- methylated amorphous SiO2 with 2.8 Si-CH3/nm² and 1.4 OH/nm² (model of SiOCH), reaction [C8H17O3P]H* + Ru(EtCp)2 → [C8H17O3P]Ru(EtCp)* + EtCpH (Ru(EtCp)2 = bis(ethylcyclopentadienyl)ruthenium) at a full inhibitor layer of octylphosphonic acid (bound by OctPO3H2 + OH* → PC8H18O3* + H2O; 0.7 per nm²), 1.45 nm² of surface per supercell: r²SCAN+rVV10 (remark: an unconfirmed saddle; one patch of a glass that a learned potential made; the slab may have a lower form) TS bond length of the reacting H–C pair 1.45 Å, TS bond length of the reacting Ru–O pair 2.22 Å, TS bond length of the reacting O–H pair 1.18 Å, smallest of 5 reacting Ru–C interatomic distances at the saddle point 2.10 Å, longest of the 5 reacting Ru–C distances at the transition state 3.05 Å
- amorphous Al2O3 with 7.2 OH per nm², reaction O-H* + Ru(tmm)(CO)3 → O-Ru(CO)3(tmm·H)* (Ru(tmm)(CO)3 = tricarbonyl(trimethylenemethane)ruthenium) at a full inhibitor layer of (dimethylamino)trimethylsilane (bound by SiMe3(NMe2) + H* → SiC3H9* + C2H7N; 2.7 per nm²), 1.11 nm² cell: r²SCAN+rVV10 (remark: one patch of a glass that a learned potential made; the slab has a lower form) TS bond length of the reacting H–C pair 1.30 Å, TS bond length of the reacting Ru–O pair 3.42 Å, TS bond length of the reacting O–H pair 1.50 Å, TS bond length of the reacting Ru–C pair 2.38 Å
- OH-terminated amorphous HfO2 (6.7 OH nm⁻²), reaction O-H* + HfCpCl3 → O-HfCl3* + CpH (HfCpCl3 = trichloro(cyclopentadienyl)hafnium) at a full inhibitor layer of bis(dimethylamino)dimethylsilane (bound by SiMe2(NMe2)2 + H* → SiC4H12N* + C2H7N; 1.7 per nm²), 1.19 nm² of surface per supercell: r²SCAN+rVV10 (remark: one patch of a glass that a learned potential made) TS bond length of the reacting H–C pair 1.25 Å, TS bond length of the reacting Hf–O pair 2.01 Å, TS bond length of the reacting O–H pair 1.48 Å, smallest of 5 reacting Hf–C interatomic distances at the saddle point 2.55 Å, longest of the 5 reacting Hf–C distances at the transition state 2.75 Å
- bare Mo(110) slab, reaction [C6H5N]H* + Ru(EtCp)2 → [C6H5N]Ru(EtCp)* + EtCpH (Ru(EtCp)2 = bis(ethylcyclopentadienyl)ruthenium) at a full inhibitor layer of aniline (bound by aniline → C6H6N* + ½ H2; 2.6 per nm²), 1.54 nm² of surface per supercell: r²SCAN+rVV10 TS bond length of the reacting H–C pair 1.20 Å, TS bond length of the reacting Ru–N pair 2.02 Å, TS bond length of the reacting N–H pair 1.57 Å, smallest of 5 reacting Ru–C interatomic distances at the saddle point 2.16 Å, longest of the 5 reacting Ru–C distances at the transition state 3.14 Å